We ran PBEsol on orthorhombic LaYPd2 intermetallic in Amm2 and found that its ΔHf is -0.82 eV/atom.